Computed values

Si vacancy near the interface of SiO2 on the (11-20) face of 4H-SiC, 0.7 Å deep in the 4H-SiC at interface 1, bonded to 3 C atoms and 1 O atoms by TASK (remark: one site in one model; a metastable level in HSE06; the defect moves or rebonds away from this site; includes a wider rearrangement of the stack; the same calculation in HSE06 missed its lab check) -> transition level above valence band of 4H-SiC (+1/0) 2.89 eV